{"compound": "tetragonal BiTiNa", "space_group": "I4/mmm, no. 139", "method": "r2SCAN+rVV10", "density [g/cm³]": 6.11, "energy above competing phases [meV/atom]": 72, "cohesive energy [eV/atom]": 3.17, "states at Fermi level [per eV per atom]": 0.26}